Within PBEsol, Hf₂NbCr₂C₅ (hafnium niobium chromium carbide) in R3m is found to have a length of lattice vector a of 3.135 Å and a lattice parameter c of 36.62 Å. CsClF6 in R-3m was studied in r²SCAN, where its length of lattice vector a equals 5.684 Å and its lattice parameter c equals 15.05 Å. A substitutional indium impurity at the antimony site (site 2 of 3) in hexagonal Sb₂Te in P3̄m1 (1 of 24 replaced) was studied in r²SCAN+rVV10, where its length of lattice vector a equals 4.295 Å, its lattice parameter c equals 17.83 Å, its average of the 6 shortest interatomic distances from the doping site equals 3.054 Å and its relative change in volume per atom equals -0.536 %. In the lab, TiBr2 (CdI2 type, P-3m1) shows a density of 4.66 g/cm³ (X-ray diffraction). Within HSE06+D3, TiBr2 in Cm is found to have a length of lattice vector a of 5.898 Å, a unit cell dimension b of 3.405 Å, a lattice parameter c of 7.056 Å, a volumetric mass density of 5.068 g/cc, an average nearest-neighbour interatomic distance of 2.584 Å and an avg. distance from Br to its 3 NNs of 2.584 Å. A substitutional arsenic impurity at the silicon site in wurtzite-derived ZnSiN₂ (1 of 8 replaced) was studied in r²SCAN, where its length of lattice vector a equals 5.322 Å, its unit cell dimension b equals 6.251 Å, its lattice parameter c equals 5.050 Å, its average of the 4 shortest interatomic distances from the doping site equals 1.925 Å and its relative change in volume per atom equals 2.165 %. Within r²SCAN, HfPdNi intermetallic in I4mm is found to have a length of lattice vector a of 3.288 Å, a lattice parameter c of 8.509 Å, a volumetric mass density of 12.40 g/cc, an average nearest-neighbour interatomic distance of 2.691 Å and a shortest interatomic distance of 2.659 Å. CaScCu2Ga2 in P-3m1 was studied in r²SCAN, where its length of lattice vector a equals 4.304 Å, its lattice parameter c equals 6.907 Å, its volumetric mass density equals 5.269 g/cc, its average nearest-neighbour interatomic distance equals 2.665 Å and its shortest interatomic distance equals 2.486 Å. Fe substituting for Mo (next to 1 Mo, 3 Ta and 4 W) in Ta2W3Mo4 in P-3m1 (1 in 16) was studied in PBEsol, where its length of lattice vector a equals 4.454 Å, its lattice parameter c equals 8.253 Å, its average of the 8 shortest interatomic distances from the doping site equals 2.706 Å and its relative change in volume per atom equals -0.689 %. Experimentally, AuCu3 (Pm-3m) has a = 3.753 Å (auricupride, synthetic). L12 AuCu3 in Pm-3m was studied in r²SCAN, where its length of lattice vector a equals 3.734 Å, its volumetric mass density equals 12.36 g/cc, its average nearest-neighbour interatomic distance equals 2.641 Å and its avg. distance from Cu to its 12 NNs equals 2.641 Å. Within r²SCAN, Ga substituting for In (site 6 of 7) in In7P2As2Sb3 in R3m (14.3% Ga) is found to have a length of lattice vector a of 4.370 Å, a lattice parameter c of 75.13 Å, an average of the 4 shortest interatomic distances from the doping site of 2.595 Å and a relative change in volume per atom of -2.957 %. Within r²SCAN, Ca₄PdO₆ (calcium palladium oxide) in R3̄c is found to have a length of lattice vector a of 9.279 Å and a lattice parameter c of 11.18 Å. Within r²SCAN, a substitutional cadmium impurity at the nickel site in Ni₂In₃ intermetallic in P3̄m1 (1 of 12 replaced) is found to have a length of lattice vector a of 4.417 Å, a lattice parameter c of 5.359 Å, an average of the 11 shortest interatomic distances from the doping site of 2.877 Å and a relative change in volume per atom of 2.918 %. MnNi₅ intermetallic in Cmmm was studied in PBEsol, where its length of lattice vector a equals 3.484 Å, its unit cell dimension b equals 10.47 Å, its lattice parameter c equals 3.504 Å, its volumetric mass density equals 9.050 g/cc, its average nearest-neighbour interatomic distance equals 2.452 Å and its shortest interatomic distance equals 2.431 Å. A substitutional nitrogen impurity at the sulfur site (site 2 of 3) in ordered WS₁.₅Se₀.₅ in P2₁/m (8.33% N substitution) was studied in r²SCAN+D3(BJ), where its length of lattice vector a equals 5.518 Å, its unit cell dimension b equals 3.190 Å, its lattice parameter c equals 12.59 Å, its average of the 3 shortest interatomic distances from the doping site equals 2.005 Å and its relative change in volume per atom equals -1.056 %. Within r²SCAN, a substitutional copper impurity at the magnesium site (14-fold site) in Mg₈YZn₄ intermetallic in I4/mmm (1 of 32 replaced) is found to have a length of lattice vector a of 9.697 Å, a lattice parameter c of 5.392 Å, an average of the 14 shortest interatomic distances from the doping site of 3.072 Å and a relative change in volume per atom of -1.199 %. Within r²SCAN, IrNi₅ intermetallic in Amm2 is found to have a length of lattice vector a of 4.107 Å, a unit cell dimension b of 2.558 Å, a lattice parameter c of 12.99 Å, a volumetric mass density of 11.82 g/cc, an average nearest-neighbour interatomic distance of 2.469 Å and an avg. distance from Ni to its 12 NNs of 2.520 Å. A substitutional titanium impurity at the gallium site in NiGa₂O₄ (nickel gallium oxide) in I4₁/amd (1 of 8 replaced) was studied in PBEsol, where its length of lattice vector a equals 5.898 Å, its lattice parameter c equals 8.334 Å, its average of the 6 shortest interatomic distances from the doping site equals 1.980 Å and its relative change in volume per atom equals 0.652 %. A substitutional antimony impurity at the tellurium site (site 1 of 3) in CdZn₄Se₂Te₃ in Cm (16.7% Sb substitution) was studied in r²SCAN, where its length of lattice vector a equals 22.15 Å, its unit cell dimension b equals 4.186 Å, its lattice parameter c equals 6.116 Å, its average of the 4 shortest interatomic distances from the doping site equals 2.603 Å and its relative change in volume per atom equals -0.288 %. Within r²SCAN, a substitutional lutetium impurity at the scandium site in Mg₂Sc₃Pd₃ intermetallic in P6₃/mcm (1 of 12 replaced) is found to have a length of lattice vector a of 7.950 Å, a lattice parameter c of 5.523 Å, an average of the 15 shortest interatomic distances from the doping site of 3.236 Å and a relative change in volume per atom of 0.750 %. A substitutional oxygen impurity at the nitrogen site (site 2 of 7) in YSc₅AlN₇ (yttrium scandium aluminum nitride) in Cm (1 of 14 replaced) was studied in r²SCAN, where its length of lattice vector a equals 13.81 Å, its unit cell dimension b equals 3.196 Å, its lattice parameter c equals 7.810 Å, its average of the 6 shortest interatomic distances from the doping site equals 2.294 Å and its relative change in volume per atom equals -0.271 %. Within r²SCAN, a substitutional bismuth impurity at the tellurium site (site 4 of 5) in ordered Mg₀.₂Cd₀.₈Te in R3m (1 of 20 replaced) is found to have a length of lattice vector a of 4.618 Å, a lattice parameter c of 56.97 Å, an average of the 4 shortest interatomic distances from the doping site of 2.873 Å and a relative change in volume per atom of 0.310 %. Within r²SCAN, a substitutional cadmium impurity at the indium site in Sc₂InAlC (scandium indium aluminum carbide) in P4/mmm (1 of 6 replaced) is found to have a length of lattice vector a of 4.611 Å, a lattice parameter c of 3.996 Å, an average of the 12 shortest interatomic distances from the doping site of 3.114 Å and a relative change in volume per atom of -0.072 %. IrNi intermetallic in R3̄m was studied in r²SCAN, where its length of lattice vector a equals 2.653 Å and its lattice parameter c equals 12.36 Å. A substitutional tellurium impurity at the iodine site in Cs₂LiCrI₆ (cesium lithium chromium iodide) in P3̄m1 (1 of 18 replaced) was studied in r²SCAN, where its length of lattice vector a equals 8.214 Å, its lattice parameter c equals 7.011 Å, its average of the 2 shortest interatomic distances from the doping site equals 2.810 Å and its relative change in volume per atom equals 0.201 %. A (110)-oriented film of LiNi₂Si (lithium nickel silicide) (roughly 10 angstroms thick) was studied in PBEsol, where its length of lattice vector a equals 3.873 Å, its unit cell dimension b equals 5.477 Å, its average nearest-neighbour interatomic distance equals 2.333 Å and its separation of the outermost nuclei along the surface normal equals 9.014 Å. A substitutional hafnium impurity at the tantalum site (next to 8 W) in Ta₄W₃Ir intermetallic in Pmmm (4.17% Hf substitution) was studied in r²SCAN, where its length of lattice vector a equals 3.242 Å, its unit cell dimension b equals 4.546 Å, its lattice parameter c equals 9.042 Å, its average of the 8 shortest interatomic distances from the doping site equals 2.829 Å and its relative change in volume per atom equals 0.288 %. Hf₂NiSi₂ (hafnium nickel silicide) in P4/mbm was studied in r²SCAN, where its length of lattice vector a equals 6.179 Å, its lattice parameter c equals 4.065 Å, its volumetric mass density equals 10.10 g/cc, its average nearest-neighbour interatomic distance equals 2.480 Å and its shortest interatomic distance equals 2.354 Å. A substitutional tin impurity at the arsenic site (site 6 of 6) in InGa₃Al₂As₆ (indium gallium aluminum arsenide) in P1 (1 of 12 replaced) was studied in r²SCAN, where its length of lattice vector a equals 4.081 Å, its unit cell dimension b equals 7.078 Å, its lattice parameter c equals 10.85 Å, its average of the 4 shortest interatomic distances from the doping site equals 2.603 Å and its relative change in volume per atom equals 2.412 %. Ga₆TeSe₂S₃ in P3m1 was studied in r²SCAN+D3(BJ), where its length of lattice vector a equals 3.725 Å and its lattice parameter c equals 23.84 Å. A substitutional gallium impurity at the mercury site in MgCd₂HgTe₄ (magnesium cadmium mercury telluride) in I4̄2m (1 of 4 replaced) was studied in r²SCAN, where its length of lattice vector a equals 6.562 Å, its lattice parameter c equals 12.99 Å, its average of the 4 shortest interatomic distances from the doping site equals 2.797 Å and its relative change in volume per atom equals -0.043 %. A substitutional zinc impurity at the tin site (site 4 of 4) in Au₂InSn₃ intermetallic in P6̄m2 (1 of 18 replaced) was studied in r²SCAN, where its length of lattice vector a equals 4.348 Å, its lattice parameter c equals 18.09 Å, its average of the 6 shortest interatomic distances from the doping site equals 2.765 Å and its relative change in volume per atom equals -1.207 %. Within r²SCAN, NbNi₃Se₄ (niobium nickel selenide) in P4̄3m is found to have a length of lattice vector a of 5.518 Å.